{"formula": "V atom dissolved interstitially in amorphous W₃₆Si₁₄N₅₀", "case": "initial guess: largest voids, structure relaxed, mean across sites", "xc": "DFT-r2SCAN", "remark": "a learned potential made the glass", "net atomic charge of V at its resting site from Bader analysis [e]": 1.46, "V_Bader(V) at the energy minimum [Å^3]": 10.5, "magnetic moment of V at rest [μB]": 1.40, "dNN of V at its relaxed site [angstrom]": 1.97}
{"formula": "V substituting for Ta in amorphous Cu₅₀Ta₅₀", "case": "site average", "xc": "DFT-r2SCAN", "remark": "a learned potential made the glass", "QB(V) [e]": 0.64, "V_Bader(V) [Å^3]": 12.1, "μ(V) [μB]": 0.7, "distance between V and the closest atom [angstrom]": 2.46}
{"formula": "cubic nickel disilicide", "sg": "Fm3̄m", "case": "vanadium dopant on a nickel site", "xc": "DFT-r2SCAN", "net Bader charge of vanadium [e]": 0.67, "V magnetic moment [μB]": 1.08, "relaxation volume ΔV_rel [Å^3]": 5.0, "closest V-Si contact [angstrom]": 2.40}
{"formula": "hexagonal tantalum disilicide", "sg": "P6₂22", "case": "vanadium dopant on a tantalum site", "xc": "DFT-r2SCAN", "net Bader charge of vanadium [e]": 0.93, "V magnetic moment [μB]": 0, "relaxation volume ΔV_rel [Å^3]": -4.9, "closest V-Si contact [angstrom]": 2.54, "closest V-Ta contact [angstrom]": 3.25}
{"formula": "cubic platinum dialuminide", "sg": "Fm3̄m", "case": "vanadium diffusion by exchange with a vacancy, Al-site substitutional–vacancy pair, vacancy also on the Al site", "xc": "DFT-r2SCAN", "Q_Bader(V), lowest-energy state [e]": 1.18, "magnetic moment of the vanadium atom in the minimum-energy configuration [μB]": 1.98, "defect-induced volume change upon relaxation, lowest-energy state [Å^3]": -5.2, "shortest V–Pt interatomic distance in the most stable configuration [angstrom]": 2.54, "shortest V–Al interatomic distance in the most stable configuration [angstrom]": 2.92}
{"formula": "cubic ScAl", "sg": "Pm3̄m", "case": "vanadium diffusion by exchange with a vacancy, Al-site substitutional–vacancy pair, vacancy also on the Al site", "xc": "DFT-r2SCAN", "q_Bader(V) at the transition state [e]": -0.65, "m_V at the TS [μB]": 2.48, "relaxation volume ΔV_rel at the transition state [Å^3]": 9.7, "closest V-Sc contact in the saddle-point configuration [angstrom]": 2.89, "closest V-Al contact in the saddle-point configuration [angstrom]": 3.10}
{"formula": "cubic hafnium nitride", "sg": "Fm3̄m", "case": "vanadium on a hafnium site at a coherent twin boundary on (111) passing through the cation plane", "xc": "DFT-r2SCAN", "net atomic charge of V from Bader analysis, site nearest the fault plane [e]": 1.19, "dNN(V), site closest to fault plane [angstrom]": 2.294, "Bader charge on V in the bulk-like region far from the fault [e]": 1.41, "distance between V and its closest neighboring atom, far from the fault [angstrom]": 2.245, "relaxation volume far from the fault [Å^3]": -3.1}